formula; space group; case; method; remark; result; observed
CuNO3; R-3c; (10-14) surface; r2SCAN+U+rVV10; -; surface energy 0.36 J/m²; -
tetragonal Be2CdMgTe4; I-42m, #121; -; r²SCAN; -; volume 28.2 Å³ per atom; -
monoclinic O3Sc2; -; -; HSE06; -; "calculated least direct gap 5.55 eV; density 4.15 g/cm³; energy above competing phases 80 meV/atom"; "density 4.163 g/cm³ (monoclinic); O3Sc2 (Ia-3): band gap 6.0 eV (approximate)"
orthorhombic O5STi; Pnma, #62; -; HSE06; -; formation energy -2.12 eV per atom; O5STi (phase not stated): formation enthalpy -1637 kJ/mol (298 K)
monoclinic AgLiP2S6; C2/m, #12; Si substitutional on P (SiP); the study of a defect (r2SCAN+rVV10, against HSE06's band edges); -; defect's formation energy in mid-gap, under the growth that favours it 0.29 eV; -
orthorhombic BeN2Sn; Pna21, #33; -; r2SCAN+rVV10; -; "shear modulus 104 GPa; Young's modulus 259 GPa"; -
monoclinic AlInN2; Cm, #8; -; HSE06; -; "calculated least direct gap 2.70 eV; calculated band gap with spin-orbit coupling 2.69 eV"; Al0.5In0.5N (alloy, wurtzite, P63mc): optical gap 2.56 eV (film, sputtered on sapphire, degenerate n-type 10^20-10^21 cm-3, Burstein-Moss shifted)
Co3Se4; P-3m1; -; r2SCAN+rVV10; -; calculated band gap 0.00 eV; -
Cr3BO6; Pnma; -; HSE06; -; calculated least direct gap 4.26 eV; -
rhombohedral Bi6Ca3Pb3Te16; R-3m, #166; (0001) surface; r2SCAN+rVV10; -; surface energy 0.19 J/m²; -
trigonal Hf6N12Sc5; P-3m1, #164; (0001) surface; PET-MAD, on structures that it relaxed and DFT didn't; on (0001), with the saddle 0.26 eV below the gas; barrier to splitting gaseous H2O by a learned potential, which relaxed the structures 0.00 eV; -
tetragonal Mg4MnTe5; I-4, #82; (2 1 0) surface, against: CdTe; r2SCAN+rVV10; -; "semilocal ionisation energy 5.78 eV; semilocal electron affinity 3.49 eV"; -